First-principles data

We ran r2SCAN on Cu2Mn3TiS8 in R-3m and found that its ρ is 4.03 g/cc, its energy relative to competing phases is 5 meV per atom, its cohesive energy (E_coh) is 4.20 eV atom⁻¹ and its Fermi-level density of states is 0.39 per eV per atom.
We ran r2SCAN on Hf2Zr2O in C2/m and found that its ρ is 9.87 g/cc, its energy relative to competing phases is 29 meV per atom, its cohesive energy (E_coh) is 6.60 eV atom⁻¹ and its Fermi-level density of states is 0.43 per eV per atom.
When BiS2 in C2/m is calculated with r2SCAN+rVV10, the ρ is 6.29 g/cc, the energy relative to competing phases is 10 meV per atom and the cohesive energy (E_coh) is 3.24 eV atom⁻¹.
When orthorhombic potassium strontium cadmium antimonide (K2SrCdSb2) in Pmc2_1, no. 26 is calculated with r2SCAN, the ρ is 4.26 g/cc, the energy relative to competing phases is -14 meV per atom and the cohesive energy (E_coh) is 2.40 eV atom⁻¹.
When monoclinic niobium oxide (Nb12O29) in C2/m, no. 12 is calculated with r2SCAN, the ρ is 4.55 g/cc, the energy relative to competing phases is -7 meV per atom, the cohesive energy (E_coh) is 6.77 eV atom⁻¹ and the Fermi-level density of states is 0.16 per eV per atom.
When Mn2Co3Al in Cmmm is calculated with r2SCAN, the ρ is 7.62 g/cc, the energy relative to competing phases is 36 meV per atom, the cohesive energy (E_coh) is 4.31 eV atom⁻¹ and the Fermi-level density of states is 0.37 per eV per atom.
We ran r2SCAN+rVV10 on rhombohedral diantimony tritelluride in R-3m, no. 166 and found that its ρ is 6.33 g/cc, its energy relative to competing phases is -36 meV per atom and its cohesive energy (E_coh) is 2.75 eV atom⁻¹. In experiments on it, the density is 6.5 g/cm³ (rhombohedral) and the cohesive energy is 2.53 eV per atom (heats of formation).
When cubic intermetallic Sr2PdHg in Fm-3m, no. 225 is calculated with r2SCAN+rVV10, the ρ is 7.26 g/cc, the energy relative to competing phases is 78 meV per atom, the cohesive energy (E_coh) is 2.77 eV atom⁻¹ and the Fermi-level density of states is 0.69 per eV per atom.
We ran r2SCAN+rVV10 on trigonal InSiTe3 in P-31m, no. 162 and found that its ρ is 5.58 g/cc, its energy relative to competing phases is -40 meV per atom and its cohesive energy (E_coh) is 3.29 eV atom⁻¹.
We ran r2SCAN+rVV10 on tetragonal niobium nitride (Nb4N5) in I4/m, no. 87 and found that its ρ is 7.28 g/cc, its energy relative to competing phases is 28 meV per atom, its cohesive energy (E_coh) is 6.96 eV atom⁻¹ and its Fermi-level density of states is 0.19 per eV per atom.
We ran r2SCAN on Hf2CuSi2 in C2/m and found that its ρ is 10.03 g/cc, its energy relative to competing phases is 9 meV per atom, its cohesive energy (E_coh) is 5.91 eV atom⁻¹ and its Fermi-level density of states is 0.36 per eV per atom.
We ran r2SCAN on delta′-dititanium nitride in I4_1/amd, no. 141 and found that its ρ is 4.83 g/cc, its energy relative to competing phases is 15 meV per atom, its cohesive energy (E_coh) is 6.15 eV atom⁻¹ and its Fermi-level density of states is 0.40 per eV per atom. Experimentally, Ti2N (P42/mnm) has a density of 4.913 g/cm³ (X-ray density).
We ran r2SCAN on orthorhombic potassium sodium telluride (KNaTe) in Pnma, no. 62 and found that its ρ is 3.09 g/cc, its energy relative to competing phases is -39 meV per atom and its cohesive energy (E_coh) is 2.62 eV atom⁻¹.
We ran r2SCAN on hexagonal strontium nickel germanide (SrNi2Ge) in P6_3/mmc, no. 194 and found that its ρ is 6.07 g/cc, its energy relative to competing phases is -1 meV per atom, its cohesive energy (E_coh) is 4.15 eV atom⁻¹ and its Fermi-level density of states is 0.55 per eV per atom.
When cubic sodium wolframate is calculated with r2SCAN, the ρ is 5.20 g/cc, the energy relative to competing phases is -78 meV per atom and the cohesive energy (E_coh) is 5.41 eV atom⁻¹.
We ran r2SCAN+rVV10 on ZnBeTe2 in P-4m2 and found that its ρ is 5.43 g/cc, its energy relative to competing phases is 18 meV per atom and its cohesive energy (E_coh) is 3.12 eV atom⁻¹.